amorphous InGaZnO₄ with a low mass density of 5.24 g cm⁻³, O atom (bonded to 1 In, 1 Ga and 1 Zn at 1.85 to 2.09 Å), defect-free, melt-quenched sample 2 by r2SCAN with semicore states (remark: such values missed their lab check; a learned potential made the glass) => C_Q (e²qQ/h) of ¹⁷O -2.93 MHz